{"formula": "B4CeNi", "sg": "I4/mmm, tetragonal", "case": "neutral vacancy on the nickel sublattice (VNi), relative to the pure elements, supercell of 24 atoms", "xc": "HSE06", "remark": "doubtful: it includes the strain energy of another functional's geometry", "formation enthalpy [eV]": 2.43}
{"formula": "AsPSc4Se2", "sg": "P2/m, monoclinic", "xc": "HSE06", "computed electronic band gap [eV]": 0.00}
{"formula": "ordered Zr0.5Ti0.5Se0.5Te1.5", "sg": "Pm, monoclinic", "case": "aluminum dopant on a titanium site (AlTi), 1 of 4 replaced", "xc": "LDA", "density of states within about 0.4 eV of the Fermi energy [states/eV per atom]": 0.379}
{"formula": "Bi2CeLi3", "sg": "P-3m1, trigonal", "xc": "PBEsol+SOC", "magnetic moment per atom [μB/atom]": 0.15}
{"formula": "Ruddlesden-Popper Fe2O6Sr3", "sg": "I4/mmm, tetragonal", "xc": "HSEsol", "remark": "not the ground state", "magnetic moment per atom [μB/atom]": 0.91}
{"formula": "Ti6CuTeSe", "sg": "P-6", "xc": "SevenNet-0 (machine-learned potential)", "bulk modulus B [GPa]": 110}
{"formula": "La3NiPt2Sn3", "case": "(10-10) slab, film thickness ~13 Å, plane indexed on the ordered lattice", "xc": "PBEsol", "computed electronic band gap [eV]": 0.00}
{"formula": "Mo2S8TaTi", "sg": "P-6m2, hexagonal", "xc": "BEEF-vdW", "density of states within about 0.4 eV of the Fermi energy [states/eV per atom]": 0.329}
{"formula": "Ge3LaNi(100) surface", "sg": "I4mm, tetragonal", "case": "8.7 Å thin film", "xc": "PBEsol", "work function [eV]": 3.83}
{"formula": "Co6Nb2Ta5(10-11) surface", "sg": "R-3m, rhombohedral", "case": "8.4 Å thin film", "xc": "HSE06", "density of states within about 0.2 eV of the Fermi energy [states/eV per atom]": 0.759}
{"formula": "CoGaU", "sg": "P-62m, hexagonal", "case": "mercury dopant on a gallium site (HgGa), 16.7% Hg doping", "xc": "LDA", "density of states within about 0.4 eV of the Fermi energy [states/eV per atom]": 1.709, "spin polarization near the Fermi level [%]": 25.21, "M_tot per cell [μ_B]": 4.177, "largest atomic spin magnetic moment [μ_B]": 0.864}
{"formula": "AgNbRb2Se4", "sg": "Fddd, orthorhombic", "xc": "r2SCAN", "computed min. direct gap [eV]": 2.088}
{"formula": "MnPt7", "sg": "I4/mmm, tetragonal", "case": "magnesium dopant on a manganese site (MgMn), 1 of 4 replaced", "xc": "PBEsol", "density of states within about 0.4 eV of the Fermi energy [states/eV per atom]": 1.050, "spin polarization near the Fermi level [%]": 1.03, "largest atomic spin magnetic moment [μ_B]": 3.955}
{"formula": "Al3Ga3InP7", "sg": "R3m, rhombohedral", "case": "neutral vacancy on the gallium sublattice (VGa) (site 2 of 3), 42-atom supercell", "xc": "r2SCAN", "largest atomic spin magnetic moment [μ_B]": 0.398}
{"formula": "beta-MoSi2", "sg": "P6_222, hexagonal", "case": "niobium dopant on a silicon site (NbSi), 1 of 18 replaced", "xc": "TM", "remark": "doubtful: it includes the strain energy of another functional's geometry", "substitution energy [eV]": 2.59}
{"formula": "AsGa6P2Sb3", "sg": "P1, triclinic", "xc": "ωB97X", "computed largest gap near EF [eV]": 4.971, "computed HOMO-LUMO gap [eV]": 4.971}
{"formula": "Fe2Ir", "sg": "C2/m", "xc": "r2SCAN+rVV10", "volume [Å3/atom]": 12.7}
{"formula": "CaF6Ti", "sg": "Fm-3m, cubic", "xc": "HSE06", "computed electronic band gap [eV]": 7.07}
{"formula": "CuIn4Ir", "sg": "P4/mmm, tetragonal", "xc": "r2SCAN", "density of states within about 0.4 eV of the Fermi energy [states/eV per atom]": 0.415}
{"formula": "CaPb2Br6", "case": "Se substituting for Br (next to 3 Pb) in a sheet, 1 in 18", "xc": "HSE06", "lattice parameter a [Å]": 4.402, "unit cell dimension b [Å]": 22.83, "thickness excluding van der Waals radii [Å]": 3.432, "⟨d⟩ from the doped site to its 3 NNs [Å]": 2.932, "relative variation of the area per atom [%]": -0.956}
{"formula": "IrPtSn4", "sg": "P4/mmm, tetragonal", "case": "nickel dopant on an iridium site (NiIr), 1 of 4 replaced", "xc": "HISS", "density of states within about 0.4 eV of the Fermi energy [states/eV per atom]": 0.225}
{"formula": "ordered Ba0.5Ca0.5Ga3Si0.5Ge0.5", "sg": "Amm2, orthorhombic", "xc": "MS0", "remark": "doubtful: it includes the strain energy of another functional's geometry", "heat of formation [eV/atom]": -0.33}
{"formula": "HfIrCoIn", "sg": "Imm2", "xc": "PBEsol", "bulk modulus B [GPa]": 193}
{"formula": "Ti2CrGa2", "sg": "P4/mbm", "xc": "PBEsol", "magnetic moment per atom [μB/atom]": 0.23}